{"compound": "FeSi64", "space_group": "P-43m", "system": "(100) surface, ending in 8 Si over 8 Si, 8 Si, 8 Si, 8 Si, 8 Si and FeSi8, from the bulk band edges", "method": "DFT-r2SCAN", "conduction band minimum below the vacuum level [eV]": 4.41}
{"compound": "Sc5SiS5", "space_group": "C2/m", "method": "DFT-r2SCAN", "formation energy from the elements [eV per atom]": -1.94}
{"compound": "Zn7P10", "space_group": "Fdd2", "system": "O_P, 16b position, fractional coordinates 0.08, 0.25, 0.21, optimal growth conditions for forming the defect", "method": "r2SCAN with HSE06 band edges", "defect formation energy with E_F halfway between the VBM and CBM [eV]": 1.79}
{"compound": "Hg4CdTeSe4", "space_group": "I-4m2", "system": "(101) surface, ending in Se over Hg and Se", "method": "r2SCAN+rVV10", "E_vac − E_F [eV]": 5.47}
{"compound": "NiAs-type nickel(II) telluride", "space_group": "P63/mmc", "system": "(10-10) surface, outermost layer Te, subsurface 2 Ni", "method": "DFT-r2SCAN", "Δz of surface Te (positive away from the slab center) [angstrom]": -0.09}
{"compound": "CdIn4As4Se", "space_group": "R3m", "system": "As vacancy, site 3a at 0 0 0.05", "method": "r2SCAN+rVV10 with HSE06 band edges", "remark": "further charges may be stable", "(+3/+1) charge transition level above the VBM [eV]": 0.01, "(+3/+1) charge transition level below the CBM [eV]": 0.42, "(+1/0) charge transition level above the VBM [eV]": 0.43, "(+1/0) charge transition level below the CBM [eV]": 0.01}
{"compound": "Mn2SnS4", "space_group": "Cmmm", "system": "(201) surface, outermost layer Mn2SnS4, subsurface Mn2SnS4, from the bulk band edges", "method": "DFT-r2SCAN", "valence band maximum below the vacuum level [eV]": 5.51}
{"compound": "NbRh", "space_group": "P4/mmm", "system": "(100) surface, outermost layer Rh, subsurface Nb and, on the other side, outermost layer Nb, subsurface Rh", "method": "DFT-r2SCAN", "γ_avg [J m-2]": 2.60, "mean tensile surface stress averaged over in-plane directions [N/m]": 1.5}